amorphous oxide with a metal composition of In:Ga:Zn = 2:3:1, O atom (neighbours Ga at 1.86 Å (which has 4 O), In at 2.08 Å (5 O), In at 2.09 Å (6 O)), defect-free, quenched sample 5, 1 eV broadening, energy scale calibrated to ZnO's measured peak
functional: r2SCAN with a full core hole
remark: such values missed their lab check; a learned potential made the glass
O K-edge absorption onset at a cross section of 0.25 Mb: 531.79 eV
centre of gravity of the oxygen K-edge X-ray absorption spectrum over 528–548 eV: 538.60 eV
location of the 1st of 3 maxima in the O K-edge absorption cross-section: 533.8 eV
absorption peak position E_peak at the O K edge (peak 2 of 3): 539.5 eV
energy of the 3rd of 3 peaks in the O K-edge XAS spectrum: 545.0 eV

c-Si, Pt_Si-Sb_Si complex, net spin 1 μB at charge 0 and 0 μB at charge -1
functional: DD-r2SCAN
remark: the spin is unsure
charge-state transition level (0/1−) referenced to the VBM: 0.93 eV
charge-state transition level (0/1−) under the CBM: 0.22 eV

AlH3(N(CH3)3) adsorbed on Ru(0001) precovered with 9.8 O per nm², 1.02 nm² cell
functional: optB88-vdW//rev-vdW-DF2
remark: the same calculation in rev-vdW-DF2 missed its lab check on clean surfaces; it may split as it lands
adsorption energy E_ads (negative = bound): -3.52 eV
change in E_ads with respect to the pristine surface (positive = less strongly bound): 0.45 eV

OsSi (space group Pm-3m, no. 221), freestanding 0.73 nm (100) film, 5 atomic layers, both faces Si-terminated, 300 K, current along [010]
functional: RPBE on rescaled r2SCAN geometries
remark: not checked against measurements; a lower magnetic state may have been missed; functionals differ widely on its moments
width-normalized ballistic conductance: 9.03 G₀/nm
ballistic electrical conductance divided by cross-section area: 0.942 ×10¹⁵ S/m²
specific ballistic conductance (G/A) divided by its bulk value: 2.07
σ/σ_bulk (same constant τ): 0.700

adsorbed N2H4 on Rh(111) with preadsorbed PF3 at 3.0 per nm², 1.01 nm² cell
functional: rev-vdW-DF2
d_min(N–Rh), adsorbate N to surface Rh: 2.13 Å
intra-adsorbate N–H bond length: 1.03 Å
d(N–N) in the adsorbate: 1.47 Å

Al3Ti (space group I4/mmm, no. 139), vacancy-mediated migration of Bi, on Al's site, paired with a vacancy of Al
functional: RPBE on r2SCAN geometries
remark: the same calculation in r2SCAN missed its lab check; an upper bound
extrinsic diffusion activation energy (fixed vacancy concentration): 0.48 eV

amorphous In-Ga-Zn oxide (In:Ga:Zn = 2:1:1), In atom (bonded to 5 O; 3.92 Å from the defect) at an O vacancy (charge 0; the missing O was bonded to 1 In and 2 Ga; nearest metals Ga at 1.1 Å, Ga at 1.7 Å, In at 2.6 Å, In at 3.0 Å and Zn at 3.3 Å)
functional: r2SCAN
remark: such values missed their lab check, which had only other elements; a learned potential made the glass
quadrupole coupling constant C_Q of ¹¹⁵In: -77 MHz
η (EFG): 0.62

hexagonal La2O3 (space group P-3m1, no. 164), point defect Ni_La, charge 0, spin 3/2, about C3v symmetry, nucleus: Ni with 4 O at 1.86 to 1.94 Å, part of the defect and with the most spin
functional: HSE06
remark: transition-metal guests' couplings missed their lab check; much of the isotropic part may be the PAW potential's error; the orbital term is left out, and may be large
⁶¹Ni isotropic hyperfine coupling constant a_iso: 56.6 MHz